HfZrN2Cl2, sheet by LDA → CBM depth below vacuum 4.69 eV
SnGeSi4O12 in C2, -1.6% biaxial strain in the (001) plane by PBEsol → maximum first-shell bond length around germanium 1.742 angstrom, out-of-plane strain normal to (001) 0.608 %
Cd2Zn2TeSe3 in Fmm2 by PBE → volume per atom 28.0 Å3/atom
AlInGa6As8 in I-42m, uniaxial [100] strain of +1%, laterally clamped by LDA → conduction-band effective mass 0.03 m_e
GaAlSb2 in R3m by GLLB-SC → hole effective mass mh* harmonically averaged over directions 0.107 m_e
In3Al2P5 in R3m, +0.8% strain applied along the [0001] axis by MACE-MPA-0 (machine-learned potential) → E_strained − E_unstrained 0.569 meV atom⁻¹, uniaxial normal stress (compression negative) 0.942 GPa
fluorite-type magnesium difluoride by PBE → theoretical density 3.341 g/cm^3, mean nearest-neighbour distance 2.158 angstrom, a-axis length 4.985 angstrom, average of the 8 shortest interatomic distances from the Mg site 2.158 angstrom; vs measured: MgF2 (P42/mnm): density 3.13 g/cm³ (given as specific gravity)
Bi5SbSe2Te7 in P3m1 by rVV10 (remark: without LO-TO splitting) → highest Γ-point phonon frequency 155 cm^-1
TaWN2 in Pmm2, Pmm2 order with 33% unlike pairs by r2SCAN (remark: doubtful: it includes the strain energy of another functional's geometry) → formation energy from the elements -0.77 eV/atom
gamma-copper monobromide in F-43m by PBE → νH 0.375, longitudinal wave speed cL in a polycrystal 3.410 km s⁻¹, polycrystalline transverse sound velocity 1.523 km s⁻¹, Debye temperature derived from elastic moduli 178.1 K; vs measured: longitudinal speed of sound 3.33 km/s (single crystal, low temperature, resonant Brillouin scattering), Debye temperature 207 K (300 K)
Sr2PbNbO6 in Fm-3m by MS2 → mean density of states in a window of roughly ±0.2 eV centred on EF 0.182 states/eV per atom
Hf2GeSiO8 in I-4 by SevenNet-0 (machine-learned potential) → volume per atom 10.2 Å3/atom